Calculated properties

Task: estimate the r²SCAN+SOC result for Hf1 Re1 Si1 (P-62m, hexagonal) (r2SCAN-relaxed structure).
Answer: a-axis ρ₀λ figure of merit in the constant-mean-free-path approximation 68.0 ×10⁻¹⁶ Ω m², (ρ₀λ)_c, constant mean free path 19.0 ×10⁻¹⁶ Ω m² and product of bulk resistivity and electron mean free path ρ_0λ (constant λ, conductivity averaged over directions) 36.5 ×10⁻¹⁶ Ω m²

Task: estimate the r²SCAN+SOC result for rock salt ZrN (Fm-3m, cubic) (r2SCAN-relaxed structure).
Answer: product of bulk resistivity and electron mean free path, ρ₀λ, for constant mean free path 6.73 ×10⁻¹⁶ Ω m²

Q: What does LAK give for theta-CuAl₂ (I4/mcm, tetragonal) (remark: not checked against measurements)?
A: The a-axis ρ₀λ figure of merit in the constant-mean-free-path approximation is 8.56 ×10⁻¹⁶ Ω m², the (ρ₀λ)_c, constant mean free path is 6.99 ×10⁻¹⁶ Ω m² and the product of bulk resistivity and electron mean free path, averaged over current directions, with constant mean free path is 7.97 ×10⁻¹⁶ Ω m².

Q: What does DFT-r2SCAN give for Ir7 La2 (R-3m, rhombohedral) (r2SCAN-relaxed structure)?
A: The a-axis ρ₀λ figure of merit in the constant-mean-free-path approximation is 14.2 ×10⁻¹⁶ Ω m², the (ρ₀λ)_c, constant mean free path is 20.7 ×10⁻¹⁶ Ω m² and the product of bulk resistivity and electron mean free path ρ_0λ (constant λ, conductivity averaged over directions) is 15.9 ×10⁻¹⁶ Ω m².

Q: What does r²SCAN+SOC give for In4 K1 (I4/mmm, tetragonal) (r2SCAN-relaxed structure)?
A: The a-axis ρ₀λ figure of merit in the constant-mean-free-path approximation is 18.1 ×10⁻¹⁶ Ω m², the (ρ₀λ)_c, constant mean free path is 66.0 ×10⁻¹⁶ Ω m² and the product of bulk resistivity and electron mean free path ρ_0λ (constant λ, conductivity averaged over directions) is 23.9 ×10⁻¹⁶ Ω m².

Task: estimate the DFT-HSE06 result for Ge1 Ni1 Sc1 (Pnma, orthorhombic) (crystal structure from r2SCAN, cell edges b, a, c in order of increasing length).
Answer: a-axis ρ₀λ figure of merit in the constant-mean-free-path approximation 18.8 ×10⁻¹⁶ Ω m², ρ₀λ product along b (constant mean free path approximation) 10.5 ×10⁻¹⁶ Ω m², (ρ₀λ)_c, constant mean free path 29.5 ×10⁻¹⁶ Ω m² and product of bulk resistivity and electron mean free path ρ_0λ (constant λ, conductivity averaged over directions) 16.5 ×10⁻¹⁶ Ω m²

Q: What does DFT-PBEsol give for LaAl4 (I4/mmm) (r2SCAN structure)?
A: The a-axis ρ₀λ figure of merit in the constant-mean-free-path approximation is 14.6 ×10⁻¹⁶ Ω m², the (ρ₀λ)_c, constant mean free path is 10.7 ×10⁻¹⁶ Ω m² and the product of bulk resistivity and electron mean free path ρ_0λ (constant λ, conductivity averaged over directions) is 13.0 ×10⁻¹⁶ Ω m².

Task: estimate the DFT-HSE06 result for D0a MoNi₃ (crystal structure from r2SCAN, cell edges a, c, b in order of increasing length).
Answer: a-axis ρ₀λ figure of merit in the constant-mean-free-path approximation 26.4 ×10⁻¹⁶ Ω m², ρ₀λ product along b (constant mean free path approximation) 4.70 ×10⁻¹⁶ Ω m², (ρ₀λ)_c, constant mean free path 27.0 ×10⁻¹⁶ Ω m² and product of bulk resistivity and electron mean free path ρ_0λ (constant λ, conductivity averaged over directions) 10.4 ×10⁻¹⁶ Ω m²